First-principles data

When ZrTaV2Se6 (P-3c1, #165) is calculated with r²SCAN+rVV10, the formation energy is -1.16 eV/atom.

We ran r²SCAN+rVV10 on AgSbSe(001) (Pbca, #61) and found that its ionization potential is 5.23 eV.

We ran GGA-PBEsol on Th2TcCo3 (C2/m, #12) (compare: mixture) and found that its volume in PBEsol is 16.13 Å³ per atom, its formation energy in PBEsol is -0.160 eV per atom and its largest moment on an atom in PBEsol is 0.43 μB.

We ran r²SCAN on TiTaMn6 (Pmm2) and found that its magnetic moment is 0.00 μB/atom.